With r2SCAN+rVV10, we obtain for Hg2CdO2(SO4) (space group P-1) a ΔHf of -1.2 eV per atom.
Calculations on IrS₂ (space group Pnma, orthorhombic) with r2SCAN meta-GGA yield a ΔHf of -0.5 eV per atom. When it is measured, the formation enthalpy is -0.477 eV/atom (298 K).
Calculations on InHg₂AgTe₄ (space group I4̄, tetragonal) with r2SCAN+rVV10 yield a ΔHf of -0.2 eV per atom.
With r2SCAN+rVV10, we obtain for La2MnSb4 (space group P-4m2) a ΔHf of -0.9 eV per atom.
Calculations on YLiGe (space group P6̄2m, hexagonal) with GGA-PBEsol yield a ΔHf of -0.8 eV per atom.
Calculations on ordered CdTe₀.₂₅Se₀.₇₅ (space group I4̄2m, tetragonal) with r2SCAN meta-GGA yield a ΔHf of -0.7 eV per atom.
With r2SCAN meta-GGA, we obtain for Hf₂C (space group R3̄m, rhombohedral) a ΔHf of -0.7 eV per atom.
Calculations on Ni₆Y₃Ge₅ (space group Immm, orthorhombic) with r2SCAN meta-GGA yield a ΔHf of -0.6 eV per atom.
Calculations on Zn₄Pt₂Ca (space group P4₂/mnm, tetragonal) with GGA-PBEsol yield a ΔHf of -0.6 eV per atom.
Calculations on Ta2BeSi (space group P21/m) with r2SCAN meta-GGA yield a ΔHf of -0.6 eV per atom.
With r2SCAN meta-GGA, we obtain for GaZnY (space group P6₃/mmc, hexagonal) a ΔHf of -0.7 eV per atom.
Calculations on AuNb (space group Cmme, orthorhombic) with r2SCAN meta-GGA yield a ΔHf of -0.1 eV per atom.
Calculations on perovskite SnCaO₃ with r2SCAN+rVV10 yield a ΔHf of -2.6 eV per atom.
With r2SCAN+rVV10, we obtain for AuPb₂I₇ (space group P1̄, triclinic) a ΔHf of -0.5 eV per atom.
With r2SCAN meta-GGA, we obtain for Be₈MnSi₇As₁₂P₄ (space group P1, triclinic) a ΔHf of -0.3 eV per atom.
With r2SCAN meta-GGA, we obtain for HfPt₂Ge (space group Cmcm, orthorhombic) a ΔHf of -0.9 eV per atom.